Simulation summary

Ge–Ge scission by F⁻ in aqueous media (germanium modeled as the Ge(OH)2F–GeH3 cluster), 3 additional explicit H₂O, etchant at 1 mol L⁻¹, associative reaction path
functional: LC-ωPBE-D3(BJ)/SMD//B3LYP-D4
remark: this method missed its lab check
G_rel of intermediate 3 (bond cleaved, new substituent on the central atom, 25 °C, zero at isolated reactants): 130.9 kJ/mol
ΔG(TS4) vs. separated reactants (2 H transfers, 25 °C): 138.3 kJ/mol
ΔG of the product complex vs. separated reactants (25 °C): -1.2 kJ/mol